crystal; symmetry; functional; lowest optical-branch frequency at the BZ center (negative for an imaginary mode) [cm^-1]
TiSi2C3; P3m1; PBEsol; 56.87